Simulation summary

formula	case	method	remark	result
reaction Ir(EtCp)(chd)* → Ir(cyclo[C(CHCH3)CHCHCHCH])(chd)* + H* on Ir(111) precovered with 5.6 NH per nm²	1.61 nm² cell, chd: 1,3-cyclohexadiene	harmonic transition-state theory on r²SCAN+rVV10//rev-vdW-DF2	the same calculation in rev-vdW-DF2 missed its lab check on clean surfaces' barriers; the layer rearranges into a lower form than its reference; the barrier may be too high, as the path starts above the reactants' lowest state; counts from the reactant's rearranged layer; the top may be too high, as its layer is in a higher form than the reactant's; the search may have missed a lower arrangement of the layer; may be too fast, as any rise to the separated fragments isn't counted	log10 of the forward rate constant in s⁻¹ (200 °C) -0.2; log10 of the forward rate constant in s⁻¹ (300 °C) 2.0; log10 of the forward rate constant in s⁻¹ (400 °C) 3.6
reaction HI* → H* + I* on Rh(111) precovered with 2.5 Me-amd per nm²	1.57 nm² cell, Me-amd: N,N'-dimethylacetamidinate	harmonic transition-state theory on rev-vdW-DF2	this method missed its lab check on clean surfaces' barriers; the saddle is mainly another motion than the bond's breaking	log10 of the forward rate constant in s⁻¹ (200 °C) 12.4; log10 of the forward rate constant in s⁻¹ (300 °C) 12.4; log10 of the forward rate constant in s⁻¹ (400 °C) 12.5; log10 of the backward rate constant in s⁻¹ (300 °C, per site at unit coverages) -4.6
(CH3)2NNH2(ads) → CH3N(CH2)NH2(ads) + H(ads) on Ru(0001) with 1.3 nm⁻² of preadsorbed 2,4-dimethylpentadienyl	1.59 nm² cell, dmpd: 2,4-dimethylpentadienyl	harmonic transition-state theory on r²SCAN+rVV10//rev-vdW-DF2	the same calculation in rev-vdW-DF2 missed its lab check on clean surfaces' barriers; may be too fast, as any rise to the separated fragments isn't counted	log10 of the forward rate constant in s⁻¹ (200 °C) 7.4; log10 of the forward rate constant in s⁻¹ (300 °C) 8.3; log10 of the forward rate constant in s⁻¹ (400 °C) 9.0
reaction Mo(PhEt)2* → Mo(PhEt)* + PhEt* on Mo(110) precovered with 0.6 PhEt per nm²	1.75 nm² cell, PhEt: ethylbenzene	harmonic transition-state theory on rev-vdW-DF2	this method missed its lab check on clean surfaces' barriers; the path may rise further; only an estimate, as no saddle converged; may be too fast, as any rise to the separated fragments isn't counted	log10 of the forward rate constant in s⁻¹ (200 °C) 2.8; log10 of the forward rate constant in s⁻¹ (300 °C) 4.5; log10 of the forward rate constant in s⁻¹ (400 °C) 5.7